Computed values

monoclinic InGaZnO$_4$ (P2/m, monoclinic), pair made of a substitutional Li impurity at the Zn site and a substitutional Mg impurity at the Zn site, Ga and Zn ordered in rows, charge +1, spin 1, about Cs symmetry, nucleus: Zn with 4 O at 1.96 to 2.04 Å, 2.04 Å from the atom with the most spin, mean of 2 alike by hybrid DFT (HSE06) (remark: the isotropic part lacks core polarization) -> isotropic part of the zinc-67 hyperfine coupling -6.63 MHz, axial hyperfine parameter b(⁶⁷Zn) (where A∥ = a + 2b) -0.35 MHz
zinc-blende GaAs (F$\bar{4}$3m, cubic), pair made of a substitutional Be impurity at the Ga site and an As vacancy defect, charge -1, spin 1/2, about Cs symmetry, nucleus: Be with 3 As at 2.20 to 2.21 Å, part of the defect, 4.31 Å from the atom with the most spin by hybrid DFT (HSE06) (remark: this charge is never the stable one) -> isotropic hyperfine coupling constant for ⁹Be -0.03 MHz, ⁹Be anisotropic hyperfine parameter b (A∥ = a + 2b) -0.09 MHz, C$_Q$(⁹Be) 1.72 MHz, electric field gradient asymmetry parameter 0.03, Voronoi atomic spin population ρ 0.003 electrons
amorphous ternary oxide containing indium and gallium in a mole ratio of 1 to 2, O atom (bonded to 1 In and 2 Ga; 2.38 Å from the defect) at interstitial H (charge +1; as a hydroxyl; nearest metals Ga at 2.3 Å, Ga at 2.4 Å, In at 2.8 Å, Ga at 3.0 Å and Ga at 3.0 Å) by LAK on r²SCAN geometries (remark: such values missed their lab check; a learned potential made the glass) -> C_Q (e²qQ/h) of ¹⁷O 4.52 MHz
hexagonal TaN (P$\bar{6}$2m, hexagonal), ε-phase structure, in shear on (01-10) along [0001], other stresses relaxed by DFT (r2SCAN) -> stored elastic energy under 1.4% shear deformation 1.4 meV per atom, stored elastic energy under 3.5% shear deformation 8.8 meV per atom, stored elastic energy under 7% shear deformation 34.7 meV per atom, stored elastic energy under 10.5% shear deformation 76.4 meV per atom, stored elastic energy under 14% shear deformation 131.6 meV per atom, stored elastic energy under 17.5% shear deformation 197.7 meV per atom
bilayer of α-In2Se3-type Al2Te3 (fourfold side down) in AbBcA BcCaB stacking, sites lettered from the bottom, anions in capitals by r²SCAN+rVV10 (remark: not checked against measurements; rough, as the gap is nearly or fully closed) -> electrostatic potential step Δφ across the slab (vacuum above minus below) -2534.8 mV, interlayer electron transfer (bottom to top) -6.58 ×10¹² cm⁻²
a-Si$_2$N$_2$O slab carrying 1.7 NH$_2$, 3.4 OH and 3.4 NH per nm² of surface, etch step (*O)2Si(OH)2 + H2O(g) → (*O)Si(OH)3 + *OH (H2O breaking the Si-O back bond; once the site has reacted with 1 H2O), at the Si that starts bonded to O at 1.60, O at 1.63, O at 1.63 and O at 1.63 Å, whose 1.60 Å bond breaks, 1.18 nm² cell by rev-vdW-DF2//r²SCAN+rVV10 (remark: r2SCAN+rVV10 missed its lab check on barriers; its edge-sharing tetrahedra may be unusually reactive; one patch of a glass that a learned potential made; one site of one small amorphous model; the surface is metastable, as it has a lower form) -> reaction barrier measured from the adsorbed initial state 1.40 eV, ΔE‡ measured from the separated reactants 0.64 eV, activation energy of the reverse reaction 1.38 eV
NiHCl(a) + H(a) → NiCl(a) + H$_2$(a) on NiAl(100) (Al-terminated) by rev-vdW-DF2 (remark: this method puts whole depositions too far uphill) -> reaction energy with each species adsorbed separately 1.19 eV
[MoO(C$_4$H$_4$O$_6$)(OH)(H$_2$O)$_2$] dissolved in water, distorted octahedral, doublet, ligand bound by 1 alcohol O and 1 carboxyl O, protonated at alcohol O and carboxyl O; ligand, in any protonation state: L-tartrate by ωB97M-V/SMD//B3LYP-D4 with no outer waters -> bond order (Wiberg) of Mo with the ligand's alcohol O 0.65, ligand carboxyl O–Mo Wiberg bond order 0.53, Mo–O(oxo) WBI 1.90, WBO(Mo–OH) 0.72, lowest Mo–OH2 Wiberg bond index 0.20, Mo–H₂O Wiberg bond order (highest value) 0.30
amorphous ternary oxide containing gallium and zinc in a mole ratio of 1 to 2, Zn atom (bonded to 4 O; 2.33 Å from the defect) at an O vacancy (charge +2; the missing O was bonded to 1 Ga and 3 Zn; nearest metals Zn at 2.3 Å, Zn at 2.4 Å, Zn at 2.7 Å, Ga at 3.0 Å and Ga at 3.5 Å) by DFT (r2SCAN) (remark: such values missed their lab check; a learned potential made the glass) -> nuclear quadrupole coupling constant C_Q of ⁶⁷Zn -25.1 MHz, quadrupolar asymmetry parameter η$_Q$ 0.20
single Hf-for-Nb substitution 0.7 Å under the terminating Si plane of NbSi$_2$(10$\bar{1}$2) by rev-vdW-DF2 -> nearest Hf–Nb separation 3.24 angstrom
w-AlN, pair made of a substitutional Zr impurity at the Al site and H in an interstitial position, charge +1, spin 1/2, about Cs symmetry, nucleus: N with 4 Al at 1.90 to 1.92 Å and 1 H at 2.04 Å, 2.04 Å from the atom with the most spin, mean of 2 alike by DD-PBE0 on HSE06 geometries (remark: this charge is never the stable one) -> ¹⁴N isotropic hyperfine coupling constant 13.3 MHz, nitrogen-14 anisotropic hyperfine parameter (A∥ − a)/2 4.54 MHz, e²Qq/h (¹⁴N) 0.39 MHz, Voronoi atomic spin population ρ 0.083 electrons
silicon-rich amorphous SiN:H network in which H makes up 13% of the atoms (Si$_{52}$N$_{56}$H$_{16}$ cell), one N2 molecule by PBE0-D3(BJ) on r²SCAN+rVV10 geometries (remark: not checked against measurements; the glass is a bond-switching model; for the intact gas, which may also react with the glass; may be too low, as a cell with no path isn't counted; in some cells the gas reacts beyond the saddle, or the gas is partly an ion, which semilocal DFT favours) -> median permeation barrier over 3 cells (highest point on the lowest-barrier path through the glass, relative to the free gas) 4.31 eV, median diffusion barrier over 3 cells (highest point on the lowest-barrier path through the glass, relative to the lowest-energy site) 4.47 eV
cubic Y2O3 (Ia-3), Zn on Y's site, charge 0, spin 1/2, on the Y site with 6 O at a mean 2.28 Å, about C1 symmetry, nucleus: O with 1 Zn at 2.21 Å and 3 Y at 2.26 to 2.35 Å, 3.08 Å from the atom with the most spin, mean of 2 alike by hybrid DFT (HSE06) (remark: a lower, rearranged state exists) -> isotropic hyperfine parameter a for ¹⁷O -3.39 MHz, axial component of the ¹⁷O hyperfine tensor, (A∥ − A$_{iso}$)/2 -5.18 MHz, quadrupolar coupling constant χ of oxygen-17 -2.92 MHz, electric field gradient asymmetry parameter 0.13, Voronoi atomic spin population ρ 0.029 electrons, local s-channel spin population (PAW-sphere projection) 0.001 electrons
ligand-exchange pathway from SiH$_2$I$_2$ + AlI$_3$ to SiHI$_3$ + AlHI$_2$ in the gas phase by ωB97M-V//ωB97X-D3(BJ) (remark: not checked against measurements) -> enthalpy barrier at 298 K with respect to the free reactants on the singlet potential energy surface 70.5 kJ/mol
amorphous 5:1:6 indium-gallium-zinc oxide, Zn atom (bonded to 4 O; 2.30 Å from the defect) at an O vacancy with one H 3.3 Å away (charge -1; as H on metal; the missing O was bonded to 2 In and 2 Zn; the metals nearest to the vacant site are In at 1.6 Å, Zn at 1.8 Å, Zn at 2.0 Å, Zn at 2.3 Å and Zn at 3.6 Å) by LAK on r²SCAN geometries (remark: such values missed their lab check; a learned potential made the glass; it may ionize in a larger cell; metals trap two of the electrons, and in HSE06 such forms are almost never as stable as charge +1; the sign means little, as η is near 1) -> nuclear quadrupole coupling constant C_Q of ⁶⁷Zn 26.4 MHz
cubic CoSi (P2$_1$3, cubic), Cl$_{i}$ diffusion, under 1 bar of Cl2, as if the solution stayed dilute and no compound formed by r²SCAN+rVV10 + harmonic transition-state theory on rescaled r²SCAN geometries and vibrations (remark: not checked against measurements; the small cell strains the interstitial, raising its energy; the small cell strains the saddle, raising its energy; one saddle of the network is mostly a move of host atoms, with an assumed prefactor; an unconverged hop may be higher; a lower path may have been missed) -> log₁₀[Φ/(atoms m⁻¹ s⁻¹)] at 100 °C -112.0, log₁₀[Φ/(atoms m⁻¹ s⁻¹)] at 400 °C -54.7, log₁₀[Φ/(atoms m⁻¹ s⁻¹)] at 800 °C -28.1